At the HSE level, tetragonal ordered Sn0.125Ge0.75Si0.125 (I-4) (+3% equibiaxial strain in (001), other strain components zero) shows an energy relative to the unstrained cell of 22.18 meV/atom and a mean in-plane stress, positive in tension of 4.870 GPa. According to r²SCAN+D3(BJ), alpha-HgS (biaxially strained by -1.5% in the (10-10) plane) has an energy relative to the unstrained cell of 1.695 meV/atom and a mean in-plane stress, positive in tension of -0.730 GPa. According to LDA+U, trigonal Mo2CrS2Se4 (P3m1) (biaxially strained by -2% in the (0001) plane) (remark: not the ground state; doubtful) has an energy relative to the unstrained cell of 11.26 meV/atom and a mean in-plane stress, positive in tension of -4.929 GPa. According to PET-OMAD-S (machine-learned potential), monoclinic Ta9Sn2Pb (C2/m) (biaxially strained by -2.4% in the (100) plane) has an energy relative to the unstrained cell of 10.13 meV/atom and a mean in-plane stress, positive in tension of -2.624 GPa. According to r²SCAN, orthorhombic ordered AlP0.25As0.75 (Pmm2) (under uniaxial strain of -4.5% in the [001] direction) has an energy relative to the unstrained cell of 11.24 meV/atom and a uniaxial stress, positive in tension of -3.384 GPa. According to rVV10, monoclinic HfSn2S4Se2 (Cm) (biaxially strained by -1.2% in the (001) plane) has an energy relative to the unstrained cell of 2.820 meV/atom and a mean in-plane stress, positive in tension of -1.545 GPa. According to r²SCAN, tetragonal Ga2AlN3 (I-4m2) (biaxially strained by -0.75% in the (110) plane) has an energy relative to the unstrained cell of 1.231 meV/atom and a mean in-plane stress, positive in tension of -2.173 GPa. According to BLYP, cristobalite-type GeO2 (P41212) (biaxially strained by +1% in the (110) plane) has an energy relative to the unstrained cell of 0.184 meV/atom and a mean in-plane stress, positive in tension of 0.407 GPa. According to optPBE-vdW, trigonal KCdSbCl6 (P312) (biaxially strained by -1% in the (0001) plane) has an energy relative to the unstrained cell of 0.846 meV/atom and a mean in-plane stress, positive in tension of -0.358 GPa. According to r²SCAN+D3(BJ), SbSeCl (C2/m) (+3% biaxial strain in the (100) plane) has an energy relative to the unstrained cell of 6.777 meV/atom and a mean in-plane stress, positive in tension of 1.266 GPa. According to AM05, wurtzite InP (P63mc) (+4.5% shear strain between [11-20] and [0001]) has an energy relative to the unstrained cell of 4.398 meV/atom and a shear stress of 1.224 GPa. At the PET-MAD-S 1.6 (machine-learned potential) level, monoclinic ordered Mo0.25W0.75O3 (Pm) (biaxially strained by +1.6% in the (001) plane) shows an energy relative to the unstrained cell of 5.518 meV/atom and a mean in-plane stress, positive in tension of 3.952 GPa. At the GFN1-xTB (tight binding) level, trigonal B4N2PAs (P3m1) (shear strain of +0.75% between the [11-20] and [0001] directions) shows an energy relative to the unstrained cell of 0.217 meV/atom and a shear stress of 0.983 GPa. According to r²SCAN, K2HgSnSe4 (I-42m) (-1.5% biaxial strain in the (001) plane) has an energy relative to the unstrained cell of 2.097 meV/atom and a mean in-plane stress, positive in tension of -0.803 GPa. According to LDA, β-BeO (uniaxial ε_[100] = +4.5%, ε_⊥ = 0) has an energy relative to the unstrained cell of 14.41 meV/atom and a uniaxial stress, positive in tension of 14.98 GPa. At the GGA-PBEsol level, orthorhombic ordered Sc0.5In0.5N (Pmmn) (under uniaxial strain of -1% in the [001] direction) shows an energy relative to the unstrained cell of 1.173 meV/atom and a uniaxial stress, positive in tension of -3.009 GPa. According to PET-OMAD-S (machine-learned potential), AlN (uniaxial ε_[0001] = +2%, ε_⊥ = 0) has an energy relative to the unstrained cell of 4.630 meV/atom and a uniaxial stress, positive in tension of 7.067 GPa. According to GGA-PBEsol, Ir4P4Te3S (R3) (-1.5% biaxial strain in the (0001) plane) has an energy relative to the unstrained cell of 7.661 meV/atom and a mean in-plane stress, positive in tension of -4.793 GPa. At the HISS level, L12 VPd3 (under uniaxial strain of +0.75% in the [111] direction) (remark: not the ground state; doubtful) shows an energy relative to the unstrained cell of 0.542 meV/atom and a uniaxial stress, positive in tension of 1.492 GPa. At the LDA level, half-Heusler ZrCoAs (+2.4% equibiaxial strain in (001), other strain components zero) shows an energy relative to the unstrained cell of 21.98 meV/atom and a mean in-plane stress, positive in tension of 9.004 GPa. At the r²SCAN level, alpha-SnS (Pnma) (under uniaxial strain of +2% in the [001] direction) shows an energy relative to the unstrained cell of 0.497 meV/atom and a uniaxial stress, positive in tension of 0.295 GPa. According to GGA-PBEsol, MgZrN2 (R-3m) (-3% biaxial strain in the (0001) plane) has an energy relative to the unstrained cell of 34.86 meV/atom and a mean in-plane stress, positive in tension of -17.06 GPa. According to MACE-MPA-0 (machine-learned potential), cubic ReO3 (Pm-3m) (under uniaxial strain of +0.5% in the [111] direction) has an energy relative to the unstrained cell of 0.176 meV/atom and a uniaxial stress, positive in tension of 0.834 GPa. According to r²SCAN, rhombohedral ZnSe (R3m) (biaxially strained by +1% in the (0001) plane) has an energy relative to the unstrained cell of 1.881 meV/atom and a mean in-plane stress, positive in tension of 1.305 GPa. According to PET-OMat-S (machine-learned potential), CsAgHfF6 (P312) (+6.75% shear strain between [1-100] and [11-20]) has an energy relative to the unstrained cell of 1.559 meV/atom and a shear stress of 0.328 GPa. At the PET-OMat-S+D3(BJ) (machine-learned potential) level, monoclinic ordered GaTe0.75Se0.25 (Pm) (shear strain of +4.5% between the [100] and [010] directions) shows an energy relative to the unstrained cell of 4.660 meV/atom and a shear stress of 1.187 GPa. According to PET-MAD-S 1.6 (machine-learned potential), In2AlN3 (P3m1) (-3% biaxial strain in the (0001) plane, other dimensions held) has an energy relative to the unstrained cell of 30.30 meV/atom and a mean in-plane stress, positive in tension of -12.54 GPa. According to r²SCAN, CdB2O4 (Cccm) (+0.8% uniaxial strain along [100]) has an energy relative to the unstrained cell of 0.870 meV/atom and a uniaxial stress, positive in tension of 3.726 GPa. At the r²SCAN level, monoclinic MgZn3S2Te2 (C2) (under uniaxial strain of -1.6% in the [100] direction) shows an energy relative to the unstrained cell of 1.115 meV/atom and a uniaxial stress, positive in tension of -0.895 GPa. According to PET-OMat-S (machine-learned potential), tetragonal Ti2NbSi2 (P4/mbm) (under uniaxial strain of +1.5% in the [110] direction) has an energy relative to the unstrained cell of 2.588 meV/atom and a uniaxial stress, positive in tension of 3.615 GPa. According to GGA-PBEsol, monoclinic KAsF4 (C2) (+1.5% equibiaxial strain in (001), other strain components zero) has an energy relative to the unstrained cell of 0.847 meV/atom and a mean in-plane stress, positive in tension of 0.490 GPa. At the GAM level, cubic Mg2SiO4 (Fd-3m) (uniaxial ε_[111] = +3%, ε_⊥ = 0) shows an energy relative to the unstrained cell of 8.867 meV/atom and a uniaxial stress, positive in tension of 9.847 GPa.